{"compound": "β-Si₃N₄(0001) surface with 6.0 NH₂ and 6.0 NH groups per nm²", "system": "surface N atom (bonded to 2 H and Si, and to Ru of the adsorbate; donating an H bond to N; 0.1 Å above the adsorbate-free surface's top heavy atom) beside the adsorbed product of the step Ru(chd)(CO)3 → Ru(chd)(CO)2* + CO (chd = 1,3-cyclohexadiene), coverage = 0.67/nm2", "method": "PBEsol ΔSCF on r²SCAN+rVV10 geometries", "remark": "its lab check passed, but had no case like this; the product may have lower forms", "BE(N 1s) relative to E_vac of the surface prior to adsorption (single-line experimental calibration) [eV]": 402.53, "nitrogen 1s core-electron binding energy shift (ΔCEBE) from the same level in the substrate [eV]": 1.98}
{"compound": "Si(100)-(2×1):H,NH₂ with one of each on every dimer and all NH₂ along the same edge of the row", "system": "surface N atom (bonded to 2 H and Si, and to Zr of the adsorbate; 0.1 Å above the adsorbate-free surface's top heavy atom; one of 2 alike) beside intact adsorbed ZrCl4, coverage = 0.85/nm2", "method": "HSE06 ΔSCF on r²SCAN+rVV10 geometries", "remark": "its lab check passed, but had no case like this", "BE(N 1s) relative to E_vac of the surface prior to adsorption (single-line experimental calibration) [eV]": 403.07}
{"compound": "hydroxylated monoclinic HfO2(-111), with 2.3 terminal OH and 2.3 bridging OH per nm²", "system": "N atom (in C4H12NSi; bonded to 2 C and Si, and to Hf of the surface) of the adsorbed product of the step O-H* + SiMe2(NMe2)2 → O-SiMe2(NMe2)* + HNMe2, coverage 0.76 per nm²", "method": "HSE06 ΔSCF on r²SCAN+rVV10 geometries", "remark": "its lab check passed, but had no case like this; the product may have lower forms", "BE(N 1s) relative to E_vac of the surface prior to adsorption (single-line experimental calibration) [eV]": 404.06}
{"compound": "AlN(0001), with NH2 on three in four of the top Al atoms and NH3 on the rest", "system": "surface N atom (bonded to H and Al, and to C of the adsorbate; accepting 2 H bonds from N, donating an H bond to N; level with the adsorbate-free surface's top heavy atom) beside reacted CF2 (turned into CHF2 (with H from the slab, on N)), coverage 1.00 per nm²", "method": "HSE06 ΔSCF on r²SCAN+rVV10 geometries", "remark": "its lab check passed, but had no case like this; the slab has an unscreened polarization field; the slab's own field lowers the top's lines by roughly 0.55 eV against the substrate's; other products may be lower", "BE(N 1s) relative to E_vac of the surface prior to adsorption (single-line experimental calibration) [eV]": 402.12, "nitrogen 1s core-electron binding energy shift (ΔCEBE) from the same level in the substrate [eV]": 1.36}